{"formula": "cubic sodium tantalum oxide", "sg": "Pm-3m, #221", "xc": "HSE06@PBE", "calculated energy gap [eV]": 4.07, "experimental value": "NaTaO3 (perovskite, Pnma): band gap 4.0 eV (powder, solid-state synthesis at 850 °C)"}